DFT results

Compound & Space group & Functional & Elastic stiffness c11 [GPa] & Elastic stiffness c12 [GPa] & Elastic stiffness c13 [GPa] & Elastic stiffness c33 [GPa] & Elastic stiffness c44 [GPa] \\
\hline
Sb2AlP3 & P-6m2 & MACE-MPA-0 (machine-learned potential) & 44.01 & 65.39 & 32.14 & 69.69 & 11.48 \\